We ran r²SCAN on Cu2BeGeS4 [I-42m] and found that its CBM effective mass is 0.47 m_e.
We ran r²SCAN on LiTl3F4 [Pmn21] and found that its CBM effective mass is 0.72 m_e.
When Ba2CdGe2O7 [P-421m] is calculated with r²SCAN, the CBM effective mass is 0.41 m_e.
We ran r²SCAN+rVV10 on Sr2SI2 [R-3m] and found that its CBM effective mass is 0.80 m_e.
When TlSbO3 [P-31c] is calculated with r²SCAN+rVV10, the CBM effective mass is 1.70 m_e.
When VHBr4 [C2/c] is calculated with r²SCAN+U+rVV10, the CBM effective mass is 10.00 m_e.
When Li4ScOsO6 [C2] is calculated with r²SCAN, the CBM effective mass is 6.70 m_e.
When Cs2CdCl2F2 [I4/mmm] is calculated with r²SCAN+rVV10, the CBM effective mass is 0.49 m_e.
When RbLiCdCl4 [P21/m] is calculated with r²SCAN+rVV10, the CBM effective mass is 0.54 m_e.
When NiPdUO6 [P42nm] is calculated with r²SCAN+U, the CBM effective mass is 4.80 m_e.
We ran r²SCAN+rVV10 on CH2N4O [P41212] and found that its CBM effective mass is 7.10 m_e.
When SrMgBe2H8 [P-3] is calculated with r²SCAN, the CBM effective mass is 0.78 m_e.
When CsAuP [Cmce] is calculated with r²SCAN+rVV10, the CBM effective mass is 0.66 m_e.
When Cs2TlCrF6 [Fm-3m] is calculated with r²SCAN+U, the CBM effective mass is 9.50 m_e.
We ran r²SCAN on CaGeF6 [R-3] and found that its CBM effective mass is 0.69 m_e.
We ran r²SCAN on erbium pyrogermanate (Er2Ge2O7) and found that its CBM effective mass is 0.44 m_e.
We ran r²SCAN+rVV10 on K2Ca2AsP [P4mm] and found that its CBM effective mass is 0.31 m_e.
When C10H14MnO9 [P-1] is calculated with r²SCAN+rVV10, the CBM effective mass is 7.60 m_e.
We ran r²SCAN on SrCaSn [Pnma] and found that its CBM effective mass is 0.26 m_e.
We ran r²SCAN on Rb2ScPuO6 [Fm-3m] and found that its CBM effective mass is 8.60 m_e.
When KBeCrO3 [P21/m] is calculated with r²SCAN+U, the CBM effective mass is 7.50 m_e.
We ran r²SCAN+U on GaVO3 [P21/m] and found that its CBM effective mass is 3.90 m_e.
When C17H14ClFN2O [P-1] is calculated with r²SCAN+rVV10, the CBM effective mass is 39.00 m_e.
We ran r²SCAN on KPrPdO3 [C2/m] and found that its CBM effective mass is 0.52 m_e.
We ran r²SCAN on GdYCu2O2Te2 [P4mm] and found that its CBM effective mass is 2.00 m_e.
When Ca2CuFeO3Se [P4/nmm] is calculated with r²SCAN, the CBM effective mass is 14.00 m_e.
We ran r²SCAN on Tl2AgAlF6 [Fm-3m] and found that its CBM effective mass is 0.58 m_e.
We ran r²SCAN+rVV10 on Nb2SiTe4 [P21/c] and found that its CBM effective mass is 0.45 m_e.
We ran r²SCAN+rVV10 on C2H3N3O4SZn [P-1] and found that its CBM effective mass is 16.00 m_e.
We ran r²SCAN+rVV10 on C36H34N4O4 [P-1] and found that its CBM effective mass is 33.00 m_e.
We ran r²SCAN+rVV10 on C20H36N4O10 [P-1] and found that its CBM effective mass is 7.70 m_e.
When Na2LiZnBr5 [Cmc21] is calculated with r²SCAN+rVV10, the CBM effective mass is 0.37 m_e.